First-principles data

[PBEsol] dicobalt silicide (Co2Si) (Pnma), random substitution of cobalt by silicon, defect site fraction 12.0/100 overall, 18% on Co sites, spin-polarized with FM initial guess (remark: a cell changed shape, which a film might not allow): typical distance from Si to the nearest Si = 2.48 Å, typical distance from Si to the nearest Co = 2.25 Å, typical distance from Co to the nearest Co = 2.50 Å